When a Zn atom (bonded to 4 O at 1.87 to 2.13 Å) in low-density a-InGaZnO$_{4}$ model with ρ = 5.53 g·cm⁻³ (pristine, quenched model 3) is calculated with LAK on r²SCAN geometries (remark: such values missed their lab check; a learned potential made the glass), the zinc-67 quadrupolar coupling C_Q is 24.6 MHz.

We ran r²SCAN on a Zn atom (bonded to 4 O; 2.99 Å from the defect) at interstitial H (charge -1; as H on metal; nearest metals Zn at 1.7 Å, Zn at 1.8 Å, In at 2.7 Å, Zn at 2.7 Å and Zn at 2.9 Å) in a-In-Zn-O (cation ratio In:Zn = 1:3) (remark: such values missed their lab check; a learned potential made the glass; usually not the lowest form at this charge) and found that its zinc-67 quadrupolar coupling C_Q is -18.7 MHz and its electric-field-gradient (EFG) asymmetry η is 0.43.

When a Zn atom (bonded to 4 O; 3.95 Å from the defect) at an O vacancy holding one H (charge +1; as H on metal; the missing O was bonded to 1 In, 1 Ga and 1 Zn; nearest metals In at 1.8 Å, Zn at 2.5 Å, Ga at 2.6 Å, In at 3.2 Å and Zn at 3.4 Å) in amorphous In-Ga-Zn oxide (In:Ga:Zn = 1:1:4) is calculated with r²SCAN (remark: such values missed their lab check; a learned potential made the glass), the zinc-67 quadrupolar coupling C_Q is 11.4 MHz and the electric-field-gradient (EFG) asymmetry η is 0.82.

When a Zn atom (bonded to 4 O and 1 H; to 4 O without the defect; 1.91 Å from the defect) at an O vacancy holding two H (charge 0; as two H on metals; the missing O was bonded to 2 In and 1 Zn; nearest metals Zn at 1.9 Å, In at 2.0 Å, In at 2.1 Å, In at 3.1 Å and In at 3.4 Å) in a-In-Zn-O (cation ratio In:Zn = 1:1) is calculated with LAK on r²SCAN geometries (remark: such values missed their lab check; a learned potential made the glass; includes a lasting rearrangement of the glass), the zinc-67 quadrupolar coupling C_Q is -14.3 MHz.

We ran LAK on r²SCAN geometries on a Zn atom (bonded to 4 O at 1.88 to 2.01 Å) in amorphous 5:1:6 indium-gallium-zinc oxide (pristine, quenched model 4) (remark: such values missed their lab check; a learned potential made the glass) and found that its zinc-67 quadrupolar coupling C_Q is 17.3 MHz.

When a Zn atom (bonded to 4 O; 3.70 Å from the defect) at interstitial H (charge -1; as H on metal; nearest metals Ga at 1.6 Å, In at 2.1 Å, Ga at 2.9 Å, Ga at 3.3 Å and Ga at 3.7 Å) in amorphous 2:1:1 indium-gallium-zinc oxide is calculated with LAK on r²SCAN geometries (remark: such values missed their lab check; a learned potential made the glass; usually not the lowest form at this charge; includes a lasting rearrangement of the glass), the zinc-67 quadrupolar coupling C_Q is -21.0 MHz.

When a Zn atom (bonded to 3 O and 1 H; to 4 O without the defect; 1.74 Å from the defect) at an O vacancy holding one H (charge +1; as H on metal; the missing O was bonded to 1 Ga and 3 Zn; nearest metals Zn at 1.8 Å, Zn at 1.9 Å, Zn at 2.3 Å, Ga at 2.8 Å and Zn at 3.3 Å) in amorphous 1:3:6 indium-gallium-zinc oxide is calculated with LAK on r²SCAN geometries (remark: such values missed their lab check; a learned potential made the glass), the zinc-67 quadrupolar coupling C_Q is -15.3 MHz.